Task: estimate the derived from HSE06, and from the study of a defect (r2SCAN, against HSE06's band edges) result for Cr(Ga) in monoclinic Ga₂CaO₄.
Answer: energy separation between the chromium acceptor level and the closer band edge 0.02 eV